Computed values

The Ge-Hf pair (Ge_Zr–Hf_Zr) in monoclinic ZrO2 (charge -1, spin 1/2, about C1 symmetry, nucleus: Zr with 7 O at 2.04 to 2.28 Å, 3.65 Å from the atom with the most spin) was studied in PBEsol on HSE06 geometries (remark: this charge is never the stable one; the isotropic part is numerically unsure by about 3 MHz; the isotropic part lacks core polarization), where its isotropic ⁹¹Zr hyperfine coupling a equals -6.33 MHz.
The Ga-H pair (Ga_Hf–H_i) in ordered Hf0.5Zr0.5O2 in #7 (polar orthorhombic phase, Hf and Zr in alternate (001) planes, charge -1, spin 1/2, about C1 symmetry, nucleus: Zr with 7 O at 2.03 to 2.28 Å, 3.28 Å from the atom with the most spin) was studied in DFT-HSE06 (remark: this charge is never the stable one; the isotropic part is numerically unsure by about 3 MHz; the isotropic part lacks core polarization), where its isotropic ⁹¹Zr hyperfine coupling a equals -2.75 MHz.